When C on Si's site near the interface of SiO2 on Si(001) (model 3) (1.4 Å into the amorphous SiO2 from interface 2, at a site bonded to 4 O) is calculated with hybrid DFT (HSE06) (remark: one site in one model; this method missed its lab check), the isotropic hyperfine constant a_iso for C-13 on the atom carrying the most spin, charge state -1 is 94.1 MHz.
We ran hybrid DFT (HSE06) on C on O's site with added H near the interface of amorphous Al2O3 on amorphous InGa3Zn2O8 (1.8 Å into the amorphous InGa3Zn2O8 from interface 1) (remark: one site in one model; this method missed its lab check) and found that its isotropic hyperfine constant a_iso for C-13 on the atom carrying the most spin, charge state 0 is 66.8 MHz.